LaBiAl2O6 in #121 | DFT-PBEsol (remark: doubtful: it includes the strain energy of another functional's geometry) | energy of formation: -2.86 eV per atom
NbPtSe2Te2 in P2/m | rev-vdW-DF2 | energy of formation: -0.36 eV per atom
LaAu2 in #74 | SevenNet-l3i5 (machine-learned potential) | energy of formation: -0.83 eV per atom
Ga2AlN2Sb in #156 | r2SCAN+rVV10 | energy of formation: -0.54 eV per atom